Calculated properties

| Formula | Functional | Remark | Result |
|---|---|---|---|
| P3̄m1 PtSe₂(0001) covered by Fm3̄m Al(111) | r2SCAN+rVV10 | - | work of separation W_sep 0.700 J m⁻²; smallest cross-interface atomic separation 2.64 Å; CPD -0.830 eV |
| I-42d AgGaTe2(110) on Fm-3m PbSe(110) | r2SCAN+rVV10 | - | work of separation W_sep 0.733 J m⁻²; smallest cross-interface atomic separation 2.42 Å; potential step due to the interface dipole 0.559 eV |
| R-3m Ge4As2Te7(0001) on Pnnm FeP2(010) | r2SCAN+rVV10 | - | work of separation W_sep 0.527 J m⁻²; smallest cross-interface atomic separation 2.37 Å; potential step due to the interface dipole -0.788 eV |
| Pmmn Cu3Sn(100) on R-3c InBO3(10-11) | r2SCAN+rVV10 | this method failed a lab check: work of separation | work of separation W_sep 0.860 J m⁻² |
| P4/nmm LaCuOS(102) covered by P4̄m2 InGaAs₂(100) [zincblende (110)] | r2SCAN+rVV10 | - | work of separation W_sep 0.888 J m⁻²; smallest cross-interface atomic separation 2.20 Å; potential step due to the interface dipole 0.968 eV |
| Fm3̄m Ir(111) covered by P6₃/mmc Ru(0001) | r2SCAN+rVV10 | - | work of separation W_sep 6.31 J m⁻²; smallest cross-interface atomic separation 2.66 Å; CPD -0.512 eV |
| I4̄ Cu₂ZnSnSe₄(100) covered by P6̄m2 WC(101̄0) | r2SCAN+rVV10 | this method failed a lab check: work of separation | work of separation W_sep 1.45 J m⁻² |
| C2/m SrBi₂O₄(100) covered by Pnma GdAlO₃(001) | r2SCAN+rVV10 | - | work of separation W_sep 0.595 J m⁻²; smallest cross-interface atomic separation 2.34 Å; potential step due to the interface dipole 1.24 eV |
| Pm-3m LaPb3(100) on Pnma Ca2Ge(001) | r2SCAN+rVV10 | this method failed a lab check: work of separation | work of separation W_sep 1.13 J m⁻² |
| F-43m BP(110) on P2/c ZnWO4(010) | r2SCAN+rVV10 | - | work of separation W_sep 0.645 J m⁻²; smallest cross-interface atomic separation 1.46 Å; potential step due to the interface dipole 0.815 eV |
| interface between Mo(110) and ZnO(112̄0) | r2SCAN+rVV10 | this method failed a lab check: a work of adhesion's change between two substrates | work of separation W_sep 2.41 J m⁻²; effective work of adhesion min(W_sep, 2γ_metal) 2.41 J m⁻²; Young's contact angle 107 deg |
| Im-3m Li(100) on Fd-3m LaMg2(100) | r2SCAN+rVV10 | - | work of separation W_sep 1.25 J m⁻²; smallest cross-interface atomic separation 2.74 Å; CPD -0.144 eV |
| I4̄2d CuInSe₂(110) covered by Pnma LaScO₃(001) | r2SCAN+rVV10 | - | work of separation W_sep 1.16 J m⁻²; smallest cross-interface atomic separation 1.93 Å; potential step due to the interface dipole -1.16 eV |
| Pm3̄m LaB₆(111) covered by P6₃/mmc Re(0001) | r2SCAN+rVV10 | - | work of separation W_sep 3.14 J m⁻²; smallest cross-interface atomic separation 2.04 Å; CPD 1.02 eV |
| I4/mmm Rb₂CaH₄(001) covered by P6₃/mmc BN(0001) | r2SCAN+rVV10 | - | work of separation W_sep 0.240 J m⁻²; smallest cross-interface atomic separation 3.21 Å; potential step due to the interface dipole 0.0313 eV |
| P4mm BaTiO₃(100) covered by P6̄m2 WC(101̄0) | r2SCAN+rVV10 | this method failed a lab check: work of separation | work of separation W_sep 1.47 J m⁻² |
| P6₃/mmc WB₂(0001) covered by Fm3̄m Pt(111) | r2SCAN+rVV10 | - | work of separation W_sep 5.30 J m⁻²; smallest cross-interface atomic separation 2.56 Å; CPD 0.210 eV |
| P-4m2 AlGaAs2(112) [zincblende (110)] on P63/mmc WSe2(0001) | r2SCAN+rVV10 | - | work of separation W_sep 0.248 J m⁻²; smallest cross-interface atomic separation 3.51 Å; potential step due to the interface dipole 0.0392 eV |
| I4₁/amd HfSiO₄(110) covered by I4̄2m V₃S(100) | r2SCAN+rVV10 | this method failed a lab check: work of separation | work of separation W_sep 1.54 J m⁻² |
| C2/m Gd₃BiO₃(100) covered by I4/mmm Pt₂Si(100) | r2SCAN+rVV10 | this method failed a lab check: work of separation | work of separation W_sep 2.20 J m⁻² |
| P4/nmm NdOCl(001) covered by P3̄m1 Nd₂O₃(0001) | r2SCAN+rVV10 | - | work of separation W_sep 0.343 J m⁻²; smallest cross-interface atomic separation 3.01 Å; potential step due to the interface dipole 0.0582 eV |
| P3̄m1 HfS₂(0001) covered by Fm3̄m Ag(111) | r2SCAN+rVV10 | this method failed a lab check: work of separation | work of separation W_sep 0.684 J m⁻² |
| P4/nmm SmSF(001) on Pm-3m BaSnO3(100) | r2SCAN+rVV10 | - | work of separation W_sep 0.498 J m⁻²; smallest cross-interface atomic separation 2.27 Å; potential step due to the interface dipole 0.795 eV |
| Fm3̄m Rh(111) covered by P2₁/m TaSe₃(101̄) | r2SCAN+rVV10 | - | work of separation W_sep 1.31 J m⁻²; smallest cross-interface atomic separation 2.33 Å; CPD 0.0365 eV |
| Fm3̄m TaC(100) covered by P6/mmm TaB₂(101̄2) | r2SCAN+rVV10 | - | work of separation W_sep 3.34 J m⁻²; smallest cross-interface atomic separation 1.76 Å; CPD 0.420 eV |
| Cmcm ZrTe5(010) on Pm-3m ZrRu(111) | r2SCAN+rVV10 | - | work of separation W_sep 2.47 J m⁻²; smallest cross-interface atomic separation 2.67 Å; CPD 0.396 eV |
| P-4m2 AlInP2(100) [zincblende (110)] on Fd-3m Ge(110) | r2SCAN+rVV10 | - | work of separation W_sep 2.25 J m⁻²; smallest cross-interface atomic separation 2.36 Å; potential step due to the interface dipole -0.159 eV |
| Fd3̄m MgAl₂O₄(110) covered by F4̄3m GaN(110) | r2SCAN+rVV10 | - | work of separation W_sep 1.81 J m⁻²; smallest cross-interface atomic separation 1.84 Å; potential step due to the interface dipole 0.644 eV |
| P4/mbm Hf₃Si₂(100) covered by P6/mmm La₁₀Si₈O₃(101̄0) | r2SCAN+rVV10 | - | work of separation W_sep 2.40 J m⁻²; smallest cross-interface atomic separation 2.36 Å; CPD -0.451 eV |
| I41/a CaWO4(112) on P61 In2Se3(10-10) | r2SCAN+rVV10 | - | work of separation W_sep 0.531 J m⁻²; smallest cross-interface atomic separation 2.16 Å; potential step due to the interface dipole -0.302 eV |
| Fm3̄m Mg₂Si(111) covered by Pm3̄m LaZn(111) | r2SCAN+rVV10 | this method failed a lab check: work of separation | work of separation W_sep 1.44 J m⁻² |
| Fm3̄m BaF₂(111) covered by Cmcm CrB(010) | r2SCAN+rVV10 | this method failed a lab check: work of separation | work of separation W_sep 0.686 J m⁻² |